At the DD-r2SCAN level, a Ni interstitial defect (Ni_i) in monoclinic hafnia (P2_1/c) (μ_tot(q = 0) = 0 μB, μ_tot(q = -1) = 1 μB) (remark: a lower electronic state was found; one charge is never the lowest (negative U); the host also self-traps holes; such values missed their lab check) shows a vertical emission energy if radiative (hole capture at charge -1) of 4.59 eV. According to r²SCAN, the complex formed by a substitutional Al impurity at the Si site and a substitutional B impurity at the C site (AlSi–BC) in 3C-silicon carbide (ground-state configuration in each charge state) (remark: not checked against measurements) has a relaxation volume (charge -1, Fermi level at the valence band top) of 8.4 Å³, a relaxation volume (charge -1, Fermi level at the conduction band bottom) of 8.9 Å³, a slope of the formation energy with tensile biaxial strain in the (001) plane (charge -1, Fermi level at the valence band top) of -161 meV/%, a slope of the formation energy with tensile strain under uniaxial stress along [110] (charge -1, Fermi level at the valence band top, minimum over orientations) of -113 meV/% and a slope of the formation energy with tensile strain under uniaxial stress along [110] (charge -1, Fermi level at the valence band top, maximum over orientations) of -58 meV/%. At the HSE06-D3(BJ)//r2SCAN+rVV10 with a CCSD(T) cluster correction level, the reaction C3H7* → H* + C3H6(g) (β-hydride elimination; the group's β H atom goes to the Ge atom that bore the alkyl) at the two atoms of one dimer (Ge-C3H7 and Ge-H) on otherwise H-covered Ge(001)-2×1 (2.56 nm² cell) (remark: not checked against measurements) shows an activation barrier of 3.62 eV and a reverse barrier (from the adsorbed products) of 2.44 eV. According to r2SCAN+rVV10//rev-vdW-DF2, a SiCl adsorbate on Si-terminated Mo3Si(110) bearing 14.8 F atoms nm⁻² (1.35 nm² surface supercell) (remark: the same calculation in rev-vdW-DF2 missed its lab check on clean surfaces; the surface itself rearranges; the layer rearranges into a higher form than its reference, and a lower one may exist; the layer has a lower arrangement that the search missed; may include a further rebuilding of the surface; the clean surface was searched harder than the layer) has a change in adsorption energy from the clean surface (positive if weaker) of 0.85 eV. At the PBE0-D3(BJ)//ωB97X-D3(BJ) level, the gas-phase dissociative ionization e⁻ + AsCl2(SMe) → AsCl2 + SMe⁺ (rearranged) + 2 e⁻ (remark: not checked against measurements) shows a thermochemical threshold energy at 0 K of 10.48 eV. At the rev-vdW-DF2 level, the band of the bend of OH bonded to Si (mixed with the Si-O stretch of OH bonded to Si; motion of the slab's own bonds; 4 modes per cell) at the reacting site before the step O-H* + HfCp2Cl2 → O-Hf(C5H5)2Cl* + HCl on α-cristobalite SiO2(101) with 4.9 single silanols per nm² (1.6 nm² cell) (remark: not checked against measurements) shows an infrared intensity (per cell, field normal to the surface) of 44 km/mol. According to rev-vdW-DF2, substitutional Ir on the Ti site 1.3 Å below the Si-terminated C49-TiSi2(021) surface (setting with a < c < b) (remark: the real surface would probably be partly covered by its own adatoms) has a height of Ir above the clean surface's top atoms of -1.57 Å, a displacement of Ir from the lattice site of 0.39 Å, a distance from Ir to the nearest Si of 2.41 Å, a Bader charge of Ir of -1.38 e and a largest displacement of a host atom of 0.38 Å. According to r²SCAN, an O atom (bonded to 1 Ga and 3 Zn; to 3 Zn without the defect; 2.62 Å from the defect) at interstitial H (charge -1; as a hydroxyl; nearest metals Zn at 2.5 Å, Ga at 2.5 Å, Zn at 2.5 Å, Ga at 2.7 Å and Zn at 3.0 Å) in In-Ga-Zn oxide (amorphous, 1:3:6 metal atomic ratio) (remark: not checked against measurements; a learned potential made the glass; metals trap two of the electrons, and in HSE06 such forms are almost never as stable as charge +1; includes a lasting rearrangement of the glass; without the cell's charged background, about 0.2 eV higher per unit of positive charge; with the core hole its sign may differ) has an initial-state O 1s binding-energy shift (relative to its element's mean in the defect-free film) of -0.22 eV and an initial-state O 1s binding-energy shift (relative to the same atom without the defect) of 0.43 eV.